Simulation summary

single Co adatom on the Cu(100) surface
functional: r²SCAN+rVV10
distance to the nearest Cu atom (at its lowest site): 2.40 Å
height above the clean surface's outermost atom (at its lowest site): 1.59 Å
Bader charge (at its lowest site): 0.15 e
magnitude of its Hirshfeld spin moment (at its lowest site): 2.11 μB